Simulation summary

| Compound | Symmetry | Method | Small-sphere absorption in water over the 400–700 nm range [μm²/μm³] | Small-sphere absorption in water over the 700–1350 nm range [μm²/μm³] |
|---|---|---|---|---|
| Hf3TiRh4 | P4/mmm | r2SCAN | 16 | 7.2 |
| trigonal Mg3Ag4In2Ga2 intermetallic | P-3m1, trigonal | r2SCAN | 12 | 2.8 |